First-principles data

At the r2SCAN+U level, monoclinic Fe1 O6 V2 in P2₁/c shows a cell volume per atom of 14 Å^3/atom.

According to DFT-r2SCAN, cubic Be1 Mg3 S4 in P4̄3m has a cell volume per atom of 20 Å^3/atom.

According to r2SCAN+U, tetragonal Cu1 O2 Pt1 in I4̄m2 has a cell volume per atom of 12 Å^3/atom.

According to DFT-HSE06, monoclinic Nb1 O5 Sb1 in C2/m has a cell volume per atom of 14 Å^3/atom.